{"formula": "Co2B", "sg": "I4/mcm", "xc": "r2SCAN with spin-orbit coupling, self-consistent", "magnetic anisotropy energy density K calculated self-consistently with r²SCAN [MJ/m³]": -2.09, "E_MCA per magnetic atom (self-consistent r2SCAN+SOC) [meV]": -0.168}
{"formula": "MnPd5", "sg": "P-62m", "xc": "r2SCAN with spin-orbit coupling, self-consistent", "magnetic anisotropy energy density K calculated self-consistently with r²SCAN [MJ/m³]": 1.29, "E_MCA per magnetic atom (self-consistent r2SCAN+SOC) [meV]": 0.721}
{"formula": "YMn2Ge2", "sg": "I4/mmm", "xc": "r2SCAN with spin-orbit coupling, self-consistent", "magnetic anisotropy energy density K calculated self-consistently with r²SCAN [MJ/m³]": 0.60, "E_MCA per magnetic atom (self-consistent r2SCAN+SOC) [meV]": 0.171}
{"formula": "L10 MnIr", "xc": "r2SCAN with spin-orbit coupling, self-consistent", "magnetic anisotropy energy density K calculated self-consistently with r²SCAN [MJ/m³]": -21.94, "E_MCA per magnetic atom (self-consistent r2SCAN+SOC) [meV]": -3.714}
{"formula": "Zr3Co8Zn", "sg": "R3m", "xc": "r2SCAN with spin-orbit coupling, self-consistent", "magnetic anisotropy energy density K calculated self-consistently with r²SCAN [MJ/m³]": 0.14, "E_MCA per magnetic atom (self-consistent r2SCAN+SOC) [meV]": 0.017}
{"formula": "FeCo3Ni3", "sg": "I4mm", "xc": "r2SCAN with spin-orbit coupling, self-consistent", "magnetic anisotropy energy density K calculated self-consistently with r²SCAN [MJ/m³]": -0.48, "E_MCA per magnetic atom (self-consistent r2SCAN+SOC) [meV]": -0.032}
{"formula": "Mn6NiPdN2", "sg": "P4/mmm", "xc": "r2SCAN with spin-orbit coupling, self-consistent", "magnetic anisotropy energy density K calculated self-consistently with r²SCAN [MJ/m³]": -0.11, "E_MCA per magnetic atom (self-consistent r2SCAN+SOC) [meV]": -0.0138}
{"formula": "KNi2S2", "sg": "I4/mmm", "xc": "r2SCAN with spin-orbit coupling, self-consistent", "magnetic anisotropy energy density K calculated self-consistently with r²SCAN [MJ/m³]": 1.292, "E_MCA per magnetic atom (self-consistent r2SCAN+SOC) [meV]": 0.363}